{"compound": "Co(CH₂CHCH₂)(CO)₃/Si-terminated CoSi₂(111) with an Cl precoverage of 8.1 nm⁻²", "system": "surface cell area 1.49 nm²", "method": "rev-vdW-DF2", "remark": "the surface itself rearranges", "longest Co-C bond length within the adsorbate [Å]": 2.11, "C-C bond length within the adsorbate [Å]": 1.41, "C-O bond length within the adsorbate [Å]": 1.15}